## tetragonal ZrSnO4 [No. 119]
DFT (r2SCAN) results
largest linear electro-optic coefficient: 3.40 pm/V
maximum electro-optic figure of merit n³r: 26.6 pm/V
maximum n³r/ε with ε along the applied field: 2.38 pm/V